Formula & Space group & Case & Theory & Remark & Result \\
\hline
Sn$_{4}$HgSe$_{5}$ & #12 & - & PBEsol & - & density of states within about 0.4 eV of the Fermi energy 0.268 states/eV per atom \\
SnSi4Ge5 & R3m & neutral Ge vacancy (site 2 of 5), 30-atom cell & r2SCAN & - & density of states within about 0.4 eV of the Fermi energy 0.186 states/eV per atom \\
HfZr$_{4}$TiN$_{6}$ & #6 & - & HSE06 & - & density of states within about 0.4 eV of the Fermi energy 0.290 states/eV per atom \\
SrMg$_{4}$La & #216 & - & r2SCAN & - & density of states within about 0.4 eV of the Fermi energy 0.766 states/eV per atom \\
MnFe$_{4}$Ni$_{2}$Ga & #38 & - & PBEsol & doubtful & density of states within about 0.4 eV of the Fermi energy 0.918 states/eV per atom; degree of spin polarisation around E$_{F}$ -17.65 %; G$_{Hill}$ 85.33 GPa; modulus of elasticity (Hill average) 222.3 GPa; ω$_{max}$(Γ) of the simulation cell 304.5 cm^-1; maximum atom-resolved spin moment 2.591 μ_B \\
MoVPt2Se8 & P2 & neutral Se vacancy (site 2 of 4), 24-atom cell & BEEF-vdW & doubtful: the average over energy may be far from the value at the Fermi level itself, and can even change the other way & density of states within about 0.4 eV of the Fermi energy 0.381 states/eV per atom \\
YRh$_{2}$Bi$_{2}$ & #59 & Bi$_{i}$[0] defect, 30-atom cell & revTPSS & - & density of states within about 0.4 eV of the Fermi energy 0.551 states/eV per atom \\
Mn$_{2}$Ni$_{5}$Ge & #55 & Co$_{Ni}$ defect (site 3 of 3), 1 in 20 & PBEsol & - & density of states within about 0.4 eV of the Fermi energy 0.617 states/eV per atom; degree of spin polarisation around E$_{F}$ -4.84 %; total magnetic moment per cell 38.26 μ_B; maximum atom-resolved spin moment 3.309 μ_B \\
Hf$_{3}$Ta$_{2}$S$_{3}$Se$_{7}$ & #156 & F$_{S}$ defect (site 2 of 3), 1 in 9 & r2SCAN+D3(BJ) & - & density of states within about 0.4 eV of the Fermi energy 0.356 states/eV per atom \\
BaCa & #166 & Sr$_{Ca}$ defect, 1 in 16 & vdW-DF2 & - & density of states within about 0.4 eV of the Fermi energy 1.562 states/eV per atom \\
Sc$_{5}$PtPd$_{2}$ & #69 & Pd$_{Pt}$[0] defect, 32-atom cell & HSE06 & - & density of states within about 0.4 eV of the Fermi energy 0.785 states/eV per atom \\
C15 UAl$_{2}$ & - & Lu$_{U}$ defect, 1 in 8 & r2SCAN & - & density of states within about 0.4 eV of the Fermi energy 1.343 states/eV per atom; degree of spin polarisation around E$_{F}$ 57.53 %; total magnetic moment per cell 20.89 μ_B; maximum atom-resolved spin moment 2.545 μ_B \\